DFT results

GaF$_{3}$ (01$\bar{1}$2) with one GaF$_{3}$ unit added, reaction Ga(PMe3)* + PMe3(g) → Ga(PMe3)2* at the added Ga atom (originally bonded to 6 F), 2.01 nm² surface cell
functional: rev-vdW-DF2//r²SCAN+rVV10
remark: not checked against measurements; a state may be metastable
reaction energy of the ligand's uptake: -1.42 eV

β-ZrF4(100) with one added ZrF4 unit, reaction ZrBr2* + F* + SiBr4(g) → ZrBr3* + SiFBr3(g) at the added Zr atom (originally bonded to 6 F), 1.54 nm² cell
functional: HSE06-D3(BJ)//r²SCAN+rVV10
remark: not checked against measurements; a state may be metastable
reaction energy of the ligand's uptake: -0.44 eV